With r²SCAN ΔSCF on r²SCAN+rVV10 geometries, we obtain for an F atom (bonded to Si, and to In of the surface) of intact adsorbed SiF4 on amorphous InGaZnO4 with 6.9 OH per nm² (coverage 0.86 per nm²) (remark: not checked against measurements; one small patch, and a learned potential made the glass; the surface is metastable, as it has a lower form; a bond of the surface opens) a chemical shift ΔE$_b$ of the fluorine 1s binding energy relative to fluorine bonded to silicon in SiF$_4$ vapour of -4.18 eV, an initial-state component of the F 1s binding energy shift with respect to F bound to Si in gaseous SiF$_4$ of -1.73 eV and a final-state relaxation contribution to the F 1s chemical shift from fluorine bonded to silicon in the free SiF$_4$ molecule of -2.45 eV.
Calculations on RuCl2(CO)3* → RuCl(CO)3* + Cl* on Ru/Si-terminated RuSi(110) with the CsCl structure with harmonic transition-state theory on optB88-vdW//rev-vdW-DF2 (remark: the same calculation in rev-vdW-DF2 missed its lab check on barriers) yield a base-10 logarithm of the forward reaction rate constant in s⁻¹ at 200 °C of 10.1, a base-10 logarithm of the forward reaction rate constant in s⁻¹ at 300 °C of 10.6, a base-10 logarithm of the forward reaction rate constant in s⁻¹ at 400 °C of 10.9, a log10 of the reverse rate constant in s⁻¹ at 300 °C, per site at unit coverages of 9.0 and a log10 of the reactive sticking probability at 300 °C of 0.0.
With r2SCAN, we obtain for In2O3 (Ia-3) with Mo on 6.25% of the In sites (1.9×10²¹ cm⁻³) (periodic array of neutral dopants, site beside 6 O, at the undoped r2SCAN lattice, site symmetry -3) (remark: the same calculation in HSE06 missed its lab check; another form is close in energy, and other methods may prefer it; dopant states pin the Fermi level, so the carrier count is an estimate) a [m$_{opt}$(SOC) − m$_{opt}$(no SOC)]/m$_{opt}$(no SOC) for the rigid-band pristine host with the same number of electrons of 0.0 %.
With r²SCAN+rVV10, we obtain for polar orthorhombic (Pca21) Hf0.5Zr0.5O2 with C on 3.12% of the cation sites (stress-free, one quasi-random Zr16Hf15CO64 cell, uniform polarization reversal through the tetragonal structure) (remark: the tetragonal structure is distorted) a mean anion–cation relative displacement of 0.546 Å and a mean effective charge of an anion over its switching displacement of -1.97 e.
With LDA, we obtain for perovskite SrTiO$_3$ with 4 Sr replaced by Ba in a supercell of 8 formula units (one quasi-random cell, (001) film clamped to the lattice of SrVO3, space group P42mc, pseudocubic axes a ≤ b, single domain at 0 K and fixed strain) (remark: the same calculation in r2SCAN+rVV10 missed its lab check; for one orientation of the dopants; the cell is polar, so this may be a frozen ferroelectric's response; omits the quantum motion that keeps real SrTiO3 non-polar) a secant permittivity along the film normal between ±1 MV/cm of 25.2, an induced OOP polarization at 1 MV/cm (dielectrically stiffer sense) of 2.05 μC cm⁻² and an out-of-plane energy storage density at 1 MV/cm (stiffer polarity) of 1.02 J/cm³.
Calculations on YRh2Ge2 (I4/mmm) (r2SCAN structure) with r²SCAN with spin–orbit coupling yield a (ρ₀λ)_a, constant mean free path of 20.4 ×10⁻¹⁶ Ω m², a ρ₀λ product along c (constant mean free path approximation) of 11.7 ×10⁻¹⁶ Ω m² and a resistivity × mean free path (constant MFP, based on direction-averaged conductivity) of 16.3 ×10⁻¹⁶ Ω m².
Calculations on one CO2 molecule in a-SiO$_2$ with OH:Si = 1:6 (Si$_{36}$O$_{75}$H$_6$ cell) with PBE0-D3(BJ) on r²SCAN+rVV10 geometries (remark: not checked against measurements; the glass is a bond-switching model; in some cells a lower path may be missing) yield a median permeation activation energy E$_P$ (5 cells, maximum along the most favorable pathway through the glass, measured from the free gas) of 0.60 eV and an activation energy for diffusion, from the most stable site to the top of the easiest path through the glass (median of 5 cells) of 0.96 eV.
Calculations on the reaction SiHI2* → SiHI* + I* on Mo(111) with harmonic transition-state theory on rev-vdW-DF2 (remark: this method missed its lab check on barriers; the saddle is mainly another motion than the bond's breaking; a reactant or product has no intact minimum; further bonds break past the saddle) yield a base-10 logarithm of the forward reaction rate constant in s⁻¹ at 200 °C of 12.1, a base-10 logarithm of the forward reaction rate constant in s⁻¹ at 300 °C of 12.2 and a base-10 logarithm of the forward reaction rate constant in s⁻¹ at 400 °C of 12.2.
With RPBE, we obtain for an ordered alloy with Cd on 1 of 8 Al sites in AlN (P63mc) (wurtzite structure, neutral Al7CdN8 cell of symmetry P3m1, in tension along [0001], other stresses relaxed) a true tensile stress at 1% strain of 2.43 GPa, a true tensile stress at 2.5% strain of 6.12 GPa, a true tensile stress at 5% strain of 12.7 GPa, a true tensile stress at 7.5% strain of 19.3 GPa, a true tensile stress at 10% strain of 24.9 GPa and a true tensile stress at 11.8% strain of 27.6 GPa.
With r²SCAN-D4//ωB97X-D3(BJ), we obtain for gaseous MoClBr3 (name: tribromochloromolybdenum) (remark: not checked against measurements) an ionization energy without geometry relaxation of 8.33 eV, an AIE of 8.31 eV, an EA_vert of 1.89 eV, an adiabatic electron affinity E$_{ea}$ of 2.61 eV and an anion vertical detachment energy of 3.15 eV.
With CCSD(T)//ωB97X-D3(BJ), we obtain for the electron-induced ion-pair dissociation of gaseous Mo(CO)2(PH3) into PH3⁺ and Mo(CO)2⁻ (remark: not checked against measurements; some of this molecule's thresholds have a large triples correction) a thermochemical threshold at 0 K of 10.33 eV.
Calculations on the gas-phase reaction LaCl3(NH2Me) → LaCl3 + MeNH2 with a collision-limit estimate on r²SCAN-D4//PBE0-D3(BJ) (remark: not checked against measurements) yield a log₁₀ of the upper-bound high-pressure-limit rate coefficient in s⁻¹ at 200 °C of 4.4, a log₁₀ of the upper-bound high-pressure-limit rate coefficient in s⁻¹ at 300 °C of 6.8 and a log₁₀ of the upper-bound high-pressure-limit rate coefficient in s⁻¹ at 400 °C of 8.5.
Calculations on SiI$_3$CH$_2$CHCH$_2$ adsorbed at the (011) face of IrSi with Si termination (axis convention b < a < c) with rev-vdW-DF2 yield a change in zero-point energy upon adsorption of 0.03 eV, a sum of net atomic Bader charges over the adsorbate of -0.57 e, a work-function difference between the surface with and without the adsorbate, one adsorbate per 1.57 nm² of -0.50 eV and a highest harmonic vibrational frequency of the adsorbate of 2999 cm⁻¹.
Calculations on the aqueous cleavage of the Ti-N bond of Ti(OH)3-NHTi(OH)3 (a cluster model of the oxidised surface of a nitride of Ti) by HF2⁻ with NH4⁺ (3 further explicit waters, etchant at 1 mol/L, its parts already together, a path on which the metal first binds the new group) with r²SCAN-D4/SMD//B3LYP-D4 (remark: this method missed its lab check; includes the metal's uptake of water; the metal may hold too few waters; forms with a further bridge, which can be much lower, were left out) yield a Gibbs energy ΔG of the post-reactive complex relative to the reactants at infinite separation (25 °C) of -116.9 kJ/mol.
With r2SCAN, we obtain for Pd$_\text{i}$ migration in beta-trisilicon tetranitride (P6$_3$/m) (path: the lowest for long-range travel along one line, charge 0) (remark: not checked against measurements) a lowest principal value of the elastic dipole difference, saddle point minus orientation-averaged ground state (positive = expansive) of -1.4 eV, a middle eigenvalue of ΔP = P$_{saddle}$ − ⟨P$_{ground}$ state⟩, with ⟨ ⟩ the average over orientations (positive for lattice expansion) of 0.9 eV and a maximum eigenvalue of the elastic dipole difference P$_{saddle}$ − ⟨P$_{gs}$⟩, with ⟨ ⟩ the average over orientations (positive = expansive) of 0.9 eV.
With r²SCAN with spin–orbit coupling + Boltzmann transport with a constant mean free path, we obtain for CaPtP (Pmc2$_1$) (r2SCAN structure, axes a < c < b) (remark: the same calculation in r2SCAN missed its lab check; its Fermi surface is small, so slight doping could change this greatly; it has a gap, or nearly one, in some functional, so may be no metal; a component's sign depends on the scattering that is assumed; so anisotropic that a polycrystal's value can lie far from the mean) a normal Hall coefficient at 295 K (low field along a, negative for n-type conduction) of 110 ×10⁻¹⁰ m³/C, a weak-field ordinary Hall coefficient at 295 K with the magnetic field along the b axis of 17.8 ×10⁻¹⁰ m³/C, a weak-field ordinary Hall constant at 295 K for a c-axis field (positive if hole-like) of -135 ×10⁻¹⁰ m³/C and a directionally averaged low-field Hall coefficient R$_0$ at T = 295 K of -2.42 ×10⁻¹⁰ m³/C.
Calculations on the elementary step Rh(PF$_3$)* + * → Rh* + PF$_3$* on Rh(211) with harmonic transition-state theory on RPBE//rev-vdW-DF2 (remark: no saddle, as the path falls straight to the products) yield a base-10 logarithm of the forward reaction rate constant in s⁻¹ at 200 °C of 10.9, a base-10 logarithm of the forward reaction rate constant in s⁻¹ at 300 °C of 11.1, a base-10 logarithm of the forward reaction rate constant in s⁻¹ at 400 °C of 11.3 and a log10 of the reverse rate constant in s⁻¹ at 300 °C, per site at unit coverages of 10.3.
With PBEsol ΔSCF on HSE06 geometries, we obtain for a Si atom (bonded to 4 Si at 2.38 to 2.47 Å; 0.9 Å into the Si from the interface) in a stack of SiO2 on Si(001) (remark: atoms' shifts narrowly missed their lab check; one small model of the interface; the frozen core made Si's shifts 12% too large in test molecules) a Si 2p binding energy shift relative to the average inside the Si layer of 0.30 eV, a Si 2p binding-energy shift in the initial-state approximation, referenced to the mean line inside the silicon of 0.27 eV and a Si 2p final-state shift vs. the mean BE inside the Si layer of 0.03 eV.
Calculations on the reaction H* → H(g) (desorption of a radical) at a surface Ga atom at the trench's edge on otherwise clean GaAs(001)-β2(2×4) (a neighbouring As bears nothing, 2.55 nm² cell) with RPBE//r²SCAN+rVV10 (remark: not checked against measurements) yield an E$_{des}$ of 1.58 eV.
With r²SCAN+rVV10, we obtain for the reaction Si-N + NH3 → Si-NH2 + H-N of one molecule with one Si-N bond in a-Si$_2$N$_2$O (at one 1.75 Å bond picked as typical, with the attacked Si bonded to 4 N, and the leaving N to 3 Si at angles of 90° and 151° to the bond, with the molecule beside it, before it reacts) (remark: a learned potential made the glass; other bonds change too) a Bader charge on the attacked Si atom of 3.10 e, a Bader charge of the leaving nitrogen of -2.29 e, a Bader charge on the N atom of the molecule of -1.45 e and a net Bader charge on the transferring H of 0.46 e.
Calculations on an inhibitor layer of methanesulfonic acid (bound by MeSO3H → CH3SO3* + ½ H2) on bare Ru(0001) (1.57 nm² cell) with optB88-vdW//r²SCAN+rVV10 (remark: r2SCAN+rVV10 missed its lab check on layers' densities and losses) yield an incremental reaction energy per molecule from 3.8 to 4.4 molecules per nm² of -1.95 eV, an incremental reaction energy per molecule from 4.4 to 5.1 molecules per nm² of -1.80 eV, an incremental reaction energy per molecule from 5.1 to 5.7 molecules per nm² of -1.17 eV and an incremental reaction energy per molecule from 5.7 to 6.3 molecules per nm² of 0.82 eV.
With r²SCAN+rVV10, we obtain for atomic F adsorbed on Pt(111), with a quarter layer of O in fcc hollows (2×2) (coverage 0.94 per nm²) (remark: the program warned about an electronic state) an adsorbate charge state from Bader charge analysis (net charge, electron gain negative) of -0.57 e, an adsorbate-induced work-function shift, Δφ of 0.42 eV and an absolute net spin population of the adsorbate from Hirshfeld analysis of 0.00 Bohr magnetons.
With r²SCAN molecular dynamics, we obtain for the recoil ejection of SiHF from the surface of Si0.5Ge0.5(100)-(2×1), with one H on each dimer atom, then modified (added HF: 0.8 per nm²) (kick along the outward normal to the group SiHF as a whole, which has 2 Si-Si bonds to the surface and whose Si lies 1.47 Å below the highest atom, 1.22 nm² cell at 0 K, one trajectory after a recoil of 7.019 eV) a net rise of the SiHF over the first 10.3 fs of 0.530 Å, a net rise of the SiHF over the first 20.8 fs of 1.02 Å, a net rise of the SiHF over the first 34.3 fs of 1.53 Å, a net rise of the SiHF over the first 52.3 fs of 2.02 Å, a net rise of the SiHF over the first 79.3 fs of 2.51 Å and a net rise of the SiHF over the first 115.3 fs of 3.02 Å.
Calculations on the gas-phase reaction Ni(CO)3(NMe3) → Ni(CO)2(NMe3) + CO with ωB97M-V//PBE0-D3(BJ) (remark: this method missed its lab check) yield a BDE_298 of 96.6 kJ/mol, a ΔG (298 K, 1 bar) of 46 kJ/mol, a ΔG (500 K, 1 bar) of 10 kJ/mol and a ΔG (700 K, 1 bar) of -25 kJ/mol.